First-principles data

We ran optB88-vdW//rev-vdW-DF2 on COOH/Ru(0001) with 1.9 EtCp nm⁻² preadsorbed (in-plane cell area 1.59 nm²) (remark: the same calculation in rev-vdW-DF2 missed its lab check on clean surfaces) and found that its formation energy relative to H2O(g), CH4(g) and H2(g) is 0.93 eV.

We ran HSE on oxygen interstitial in a-InGaZnO4 (at a site where it rests at charge 0 as a peroxide ion, with O bonded to Ga at 1.94 Å, In at 2.21 Å, and O bonded to In at 2.10 Å, Zn at 2.17 Å, Fermi level at the conduction band minimum, against ½O2) (remark: a learned potential made the glass; not checked against measurements, and a related check on crystals missed; one site in one model) and found that its energy required to form the defect in charge state 0 is 0.98 eV and its energy required to form the defect in charge state -2 is -1.51 eV.

When cyclo[C(C)CHCHCHCH] adsorbed on Mo(110) is calculated with r²SCAN+rVV10//rev-vdW-DF2 (remark: the same calculation in rev-vdW-DF2 missed its lab check), the formation energy referenced to gas-phase CH4 and H2 is 5.60 eV.